{"formula": "Sc6OsTe2", "sg": "P-62m", "xc": "r2SCAN+rVV10", "density [g/cm³]": 6.00, "energy above competing phases [meV/atom]": -9, "cohesive energy [eV/atom]": 5.08, "states at Fermi level [per eV per atom]": 0.84}
{"formula": "ordered ScSe0.75S0.25", "sg": "P-3m1", "xc": "r²SCAN", "density [g/cm³]": 4.75, "energy above competing phases [meV/atom]": 3, "cohesive energy [eV/atom]": 5.25, "states at Fermi level [per eV per atom]": 0.38}